HSE06 on r2SCAN geometries run on amorphous InGaZnO_x (In/Ga/Zn molar ratio 3/2/1), O atom (bonded to 3 In and 1 Ga at 2.00 to 2.20 Å), pristine, quenched model 2 (remark: such values missed their lab check; a learned potential made the glass) finished: quadrupole coupling C_Q of ¹⁷O = 2.14 MHz
DFT (r2SCAN) run on amorphous In-Zn oxide (In:Zn = 2:1), O atom (bonded to 3 In and 1 Zn at 1.91 to 2.31 Å), defect-free, quenched sample 2 (remark: such values missed their lab check; a learned potential made the glass) finished: quadrupole coupling C_Q of ¹⁷O = -1.59 MHz, field-gradient asymmetry η = 0.56
DFT (r2SCAN) run on a-In-Zn-O (cation ratio In:Zn = 1:1), O atom (bonded to 1 In and 2 Zn at 1.91 to 2.03 Å), pristine, quenched model 2 (remark: such values missed their lab check; a learned potential made the glass) finished: quadrupole coupling C_Q of ¹⁷O = 4.43 MHz, field-gradient asymmetry η = 0.83
DFT (r2SCAN) run on amorphous In-Ga-Zn oxide (In:Ga:Zn = 1:3:2), O atom (bonded to 2 Ga and 2 Zn; 3.77 Å from the defect) at interstitial H (charge +1; as a hydroxyl; nearest metals Ga at 2.5 Å, Ga at 2.6 Å, In at 2.9 Å, In at 3.3 Å and Zn at 3.5 Å) (remark: such values missed their lab check; a learned potential made the glass; the sign means little, as η is near 1) finished: quadrupole coupling C_Q of ¹⁷O = 2.76 MHz, field-gradient asymmetry η = 0.99
LAK on r2SCAN geometries run on amorphous InGaZnO_x (In/Ga/Zn molar ratio 3/1/2), O atom (bonded to 1 In, 1 Ga and 2 Zn; 3.01 Å from the defect) at an O vacancy holding one H (charge -1; as H on metal; the missing O was bonded to 2 In and 2 Zn; nearest metals In at 1.3 Å, In at 1.7 Å, In at 2.8 Å, Zn at 3.8 Å and Ga at 3.8 Å) (remark: such values missed their lab check; a learned potential made the glass; metals trap two of the electrons, and in HSE06 such forms are almost never as stable as charge +1) finished: quadrupole coupling C_Q of ¹⁷O = -2.54 MHz
HSE06 on r2SCAN geometries run on amorphous InGaZnO4 of low density (5.24 g/cm³), O atom (bonded to 1 In and 3 Zn; 2.84 Å from the defect) at an O vacancy (charge 0; the missing O was bonded to 1 Ga and 2 Zn; nearest metals Ga at 1.4 Å, Zn at 1.6 Å, Zn at 2.4 Å, Zn at 3.2 Å and In at 3.5 Å) (remark: such values missed their lab check; a learned potential made the glass) finished: quadrupole coupling C_Q of ¹⁷O = -2.39 MHz
HSE06 on r2SCAN geometries run on a-In-Ga-O (cation ratio In:Ga = 1:1), O atom (bonded to 2 In and 1 Ga at 1.83 to 2.12 Å) (the higher in coupling of 2 such), pristine, quenched model 4 (remark: such values missed their lab check; a learned potential made the glass) finished: quadrupole coupling C_Q of ¹⁷O = 5.08 MHz
LAK on r2SCAN geometries run on amorphous InGaZnO_x (In/Ga/Zn molar ratio 4/2/3), O atom (bonded to 1 In and 2 Ga; 2.76 Å from the defect) at interstitial H (charge -1; as a hydroxyl; nearest metals Ga at 2.2 Å, Zn at 2.2 Å, Ga at 2.5 Å, Zn at 2.6 Å and In at 3.1 Å) (remark: such values missed their lab check; a learned potential made the glass; metals trap two of the electrons, and in HSE06 such forms are almost never as stable as charge +1; includes a lasting rearrangement of the glass) finished: quadrupole coupling C_Q of ¹⁷O = 5.68 MHz
LAK on r2SCAN geometries run on amorphous InGaZnO_x (In/Ga/Zn molar ratio 5/1/6), O atom (bonded to 3 In; 3.54 Å from the defect) at an O vacancy holding one H (charge +1; as H on metal; the missing O was bonded to 4 In; nearest metals In at 1.9 Å, In at 2.3 Å, In at 2.3 Å, In at 2.4 Å and In at 3.8 Å) (remark: such values missed their lab check; a learned potential made the glass) finished: quadrupole coupling C_Q of ¹⁷O = 2.98 MHz
LAK on r2SCAN geometries run on amorphous InGaZnO_x (In/Ga/Zn molar ratio 1/1/2), O atom (bonded to 1 Ga and 3 Zn; 2.86 Å from the defect) at an O vacancy (charge 0; the missing O was bonded to 2 In and 2 Zn; nearest metals Zn at 1.7 Å, In at 2.2 Å, In at 2.6 Å, Zn at 3.0 Å and Ga at 3.1 Å) (remark: such values missed their lab check; a learned potential made the glass) finished: quadrupole coupling C_Q of ¹⁷O = 2.26 MHz
HSE06 on r2SCAN geometries run on a-In-Ga-O (cation ratio In:Ga = 3:1), O atom (neighbours Ga at 1.78 Å (which has 4 O), In at 2.15 Å (6 O), In at 2.15 Å (5 O); 3.81 Å from the defect) at interstitial H (charge -1; as H on metal; nearest metals In at 1.8 Å, In at 1.9 Å, Ga at 3.1 Å, In at 3.2 Å and In at 3.4 Å) (remark: such values missed their lab check; a learned potential made the glass; usually not the lowest form at this charge; includes a lasting rearrangement of the glass) finished: quadrupole coupling C_Q of ¹⁷O = 4.52 MHz, field-gradient asymmetry η = 0.67
DFT (r2SCAN) run on a-Ga-Zn-O (cation ratio Ga:Zn = 1:5), O atom (bonded to 1 Ga and 3 Zn at 1.82 to 2.08 Å), pristine, quenched model 2 (remark: such values missed their lab check; a learned potential made the glass) finished: quadrupole coupling C_Q of ¹⁷O = -2.67 MHz, field-gradient asymmetry η = 0.84